Calculated properties

| Crystal | Case | Functional | Result |
|---|---|---|---|
| gaseous ScCl2(OSiMe3)⁻ | doublet, anion of: dichloro(trimethylsiloxo)scandium | ωB97X-D3(BJ) | Sc-Cl distance (center to ligand) 2.410 Å; Sc-O distance 1.951 Å; Cl-Sc-Cl angle 123 degrees; smallest Cl-Sc-O angle 118 degrees; largest Cl-Sc-O angle 119 degrees |
| reactant complex of the gas-phase insertion ScCp2Cl + SiF2 → Sc(SiClF2)Cp2 | spin-zero state | ωB97X-D3(BJ) | Sc-Cl distance (bond that the reaction breaks) 2.56 Å; Sc-Cl Mayer bond order (bond that the reaction breaks) 0.56; Sc-Si distance (bond that the reaction forms) 3.30 Å; Sc-Si Mayer bond order (bond that the reaction forms) 0.06; Si-Cl distance (bond that the reaction forms) 2.37 Å; Si-Cl Mayer bond order (bond that the reaction forms) 0.62 |